Simulation summary

Formula	Case	Theory	Remark	Favoured charge state with the Fermi energy at the 4H-SiC VBM [e]	Stable charge state at the CBM of 4H-SiC [e]
C_i near the SiO2/4H-SiC(1-100) interface	5.1 Å into the amorphous SiO2 from interface 2, bonded to 1 O + 1 Si at charge +2, bonded to 1 O + 2 Si at charge -2	HSE06	one site in one model; shallow levels aren't counted; includes a wider rearrangement of the stack; the defect moves or rebonds away from this site	2	0.00